Simulation summary

U$_{2}$Ru$_{5}$In [Pbam, #55] by DFT-r2SCAN => magnetization M 0.00 μB per atom
SrPb7Zr4Ti4O24 [Fmm2] by r2SCANh => magnetization M 0.00 μB per atom
MgPdAl [P6$_{3}$/mmc, #194] by DFT-r2SCAN => magnetization M 0.00 μB per atom
La$_{2}$GeS [I4$_{1}$/amd, #141] by DFT-r2SCAN => magnetization M 0.00 μB per atom